We ran DFT (PBEsol) on the (10$\bar{1}$0) surface of K$_2$AgVCl$_6$ in P$\bar{3}$m1, trigonal (5.9 Å thick) and found that its calculated bandgap energy is 0.00 eV.
We ran DFT (PBEsol) on the (100) surface of alpha-WB in I4$_1$/amd, tetragonal (6.2 Å thick) and found that its E$_{surf}$ is 4.00 J/m2.
When the (010) surface of ordered Mg$_{0.5}$Hg$_{0.5}$S in Cm, monoclinic (6.2 Å thick) is calculated with DFT (r2SCAN), the E$_{surf}$ is 0.48 J/m2.
We ran hybrid DFT (HSE06) on SrTaIr in P4/nmm, tetragonal and found that its density of electronic states g(E) within roughly 0.2 eV on either side of the Fermi level is 0.503 states/eV per atom.